Hf2AsPS2 (Imm2) was studied in r²SCAN, where its first-neighbor distance r(As–P) equals 2.32 Å and its first-neighbor distance r(Hf–S) equals 2.58 Å.